Computed values

Calculations on CrB2 in R-3m, #166 (+2.4% biaxial strain parallel to (10-10)) with optB88-vdW yield a DOS near E_F (about ±0.2 eV) of 0.445 states/eV per atom.